r²SCAN run on non-crystalline InGaZnO₄ formed by cooling at 3 kelvin per picosecond, In atom (bonded to 6 O; 3.70 Å from the defect) at interstitial H (charge +1; as a hydroxyl; nearest metals Ga at 2.3 Å, In at 2.5 Å, In at 2.8 Å, In at 3.1 Å and Zn at 3.2 Å) (remark: not checked against measurements; a learned potential made the glass; without the cell's charged background, about 0.2 eV higher per unit of positive charge; with the core hole its sign may differ) finished: initial-state In 1s core-level binding energy shift relative to the In average in the defect-free film = -0.34 eV, defect-induced initial-state shift in the In 1s binding energy of the same atom = 0.11 eV